{"formula": "Cs2SrH4", "sg": "I4/mmm", "xc": "PBEsol+SOC", "softest optical mode frequency at q = 0 (negative if unstable) [cm-1]": 42.24}
{"formula": "In3AlSb4", "sg": "I-42m", "xc": "PBEsol", "softest optical mode frequency at q = 0 (negative if unstable) [cm-1]": 40.38, "direction-averaged lattice contribution to the thermal conductivity at 300 K [W/(m·K)]": 10.13, "in-plane (⊥ c) lattice thermal conductivity at 300 K [W/(m·K)]": 10.39, "κL,c(300 K) [W/(m·K)]": 9.598, "average κL at 300 K (isotopically pure) [W/(m·K)]": 10.18}
{"formula": "ScRhPd2", "sg": "P4/mmm", "xc": "PBEsol", "softest optical mode frequency at q = 0 (negative if unstable) [cm-1]": 141.5}
{"formula": "GaB2NAs2", "sg": "P3m1", "case": "at p = 6 GPa", "xc": "r2SCAN", "softest optical mode frequency at q = 0 (negative if unstable) [cm-1]": 110.4}
{"formula": "scheelite-type lutetium orthovanadate", "case": "at p = 5 GPa", "xc": "r2SCAN", "softest optical mode frequency at q = 0 (negative if unstable) [cm-1]": 119.1}
{"formula": "Na3Ag2AuF6", "sg": "C2/m", "case": "+0.8% biaxial strain in the (001) plane", "xc": "PBEsol", "softest optical mode frequency at q = 0 (negative if unstable) [cm-1]": 23.81, "mean clamped-ion dielectric constant": 3.456, "mean long-wavelength refractive index": 1.859}
{"formula": "CsKIn2Pb2", "sg": "P4mm", "case": "strained +1.12% in shear between [100] and [001]", "xc": "HSE06", "softest optical mode frequency at q = 0 (negative if unstable) [cm-1]": 22.13}
{"formula": "1T-titanium disulfide", "sg": "P-3m1", "case": "uniaxially strained by -1% along [11-20]", "xc": "rVV10", "softest optical mode frequency at q = 0 (negative if unstable) [cm-1]": 112.9}
{"formula": "In6WO12", "sg": "R-3", "case": "+1.5% biaxial strain parallel to (0001)", "xc": "PBEsol", "softest optical mode frequency at q = 0 (negative if unstable) [cm-1]": 80.67, "mean clamped-ion dielectric constant": 5.506, "mean long-wavelength refractive index": 2.346, "birefringence (ne − no)": -0.067}
{"formula": "Cd2Hg3Se5", "sg": "R3m", "xc": "MACE-MPA-0 (machine-learned potential)", "softest optical mode frequency at q = 0 (negative if unstable) [cm-1]": 18.21}
{"formula": "V2O", "sg": "P-3m1", "xc": "PBEsol", "softest optical mode frequency at q = 0 (negative if unstable) [cm-1]": 98.49}
{"formula": "Ba2VO4", "sg": "I4/mmm", "case": "+3% biaxial strain parallel to (100), zero out-of-plane strain", "xc": "PBEsol", "softest optical mode frequency at q = 0 (negative if unstable) [cm-1]": 89.37}
{"formula": "NbAl7", "sg": "P2/m", "xc": "PET-OMAD-S (machine-learned potential)", "softest optical mode frequency at q = 0 (negative if unstable) [cm-1]": 95.37}
{"formula": "Sn4GeTe5", "sg": "I4", "case": "strained +1.12% in shear between [100] and [001]", "xc": "r2SCAN", "softest optical mode frequency at q = 0 (negative if unstable) [cm-1]": 34.36}
{"formula": "AcAgOSe", "sg": "P4/nmm", "case": "+1.5% biaxial strain parallel to (110), zero out-of-plane strain", "xc": "r2SCAN", "softest optical mode frequency at q = 0 (negative if unstable) [cm-1]": 35.27, "mean clamped-ion dielectric constant": 6.292, "mean long-wavelength refractive index": 2.508}
{"formula": "Nb5Hf", "sg": "C2/m", "case": "uniaxially strained by -1.5% along [100]", "xc": "PET-OMat-S (machine-learned potential)", "softest optical mode frequency at q = 0 (negative if unstable) [cm-1]": 94.51}
{"formula": "3R-TaSe2", "sg": "R3m", "case": "+3% shear strain between [1-100] and [11-20]", "xc": "r²SCAN+D3(BJ)", "softest optical mode frequency at q = 0 (negative if unstable) [cm-1]": 140.0}
{"formula": "W2TiSi2C5", "sg": "R3m", "case": "uniaxially strained by +3% along [0001]", "xc": "PBEsol", "softest optical mode frequency at q = 0 (negative if unstable) [cm-1]": 45.07}
{"formula": "Zn2Cu3Ge", "sg": "R-3m", "xc": "PET-OMat-S (machine-learned potential)", "softest optical mode frequency at q = 0 (negative if unstable) [cm-1]": -41.34}
{"formula": "Al7Sn3", "sg": "C2/m", "xc": "PBEsol", "softest optical mode frequency at q = 0 (negative if unstable) [cm-1]": 37.25}
{"formula": "BaAlGaTe4", "sg": "P-42m", "xc": "PBEsol", "softest optical mode frequency at q = 0 (negative if unstable) [cm-1]": 27.95}
{"formula": "Hg3Se2Te", "sg": "C222", "xc": "PBEsol", "softest optical mode frequency at q = 0 (negative if unstable) [cm-1]": 17.06, "direction-averaged lattice contribution to the thermal conductivity at 300 K [W/(m·K)]": 0.741, "average κL at 300 K (isotopically pure) [W/(m·K)]": 0.742}
{"formula": "NaAl2BiO6", "sg": "R3", "xc": "r2SCAN", "softest optical mode frequency at q = 0 (negative if unstable) [cm-1]": 174.7}
{"formula": "AlTe", "sg": "R-3m", "case": "started as R-3m", "xc": "rev-vdW-DF2", "softest optical mode frequency at q = 0 (negative if unstable) [cm-1]": 48.80, "direction-averaged lattice contribution to the thermal conductivity at 300 K [W/(m·K)]": 9.556, "in-plane (⊥ c) lattice thermal conductivity at 300 K [W/(m·K)]": 13.58, "average κL at 300 K (isotopically pure) [W/(m·K)]": 10.23}
{"formula": "A15 Mo3Sn", "sg": "Pm-3n", "case": "-2% biaxial strain in the (001) plane", "xc": "HSE06", "softest optical mode frequency at q = 0 (negative if unstable) [cm-1]": 106.0}
{"formula": "germanium disulfide (GeS2)", "sg": "I-42d", "xc": "HSE06", "softest optical mode frequency at q = 0 (negative if unstable) [cm-1]": 97.54}
{"formula": "MgPt5P", "sg": "P4/mmm", "xc": "HSEsol", "softest optical mode frequency at q = 0 (negative if unstable) [cm-1]": 72.77}
{"formula": "BaSrBiF", "sg": "P4/nmm", "xc": "PBEsol+D3", "softest optical mode frequency at q = 0 (negative if unstable) [cm-1]": 36.02}
{"formula": "ZrPb2S5Se", "sg": "P3m1", "xc": "r²SCAN+D3(BJ)", "softest optical mode frequency at q = 0 (negative if unstable) [cm-1]": 18.11}
{"formula": "NaGaO2", "sg": "R-3m", "case": "+1% biaxial strain in the (0001) plane", "xc": "PET-OMat-S (machine-learned potential)", "softest optical mode frequency at q = 0 (negative if unstable) [cm-1]": 158.1}
{"formula": "Mn4Fe2GeSi", "sg": "P-4m2", "case": "at p = 8 GPa", "xc": "PBEsol", "remark": "doubtful", "softest optical mode frequency at q = 0 (negative if unstable) [cm-1]": 162.5}
{"formula": "FeIn", "sg": "P4/mmm", "xc": "PBEsol", "softest optical mode frequency at q = 0 (negative if unstable) [cm-1]": 209.5}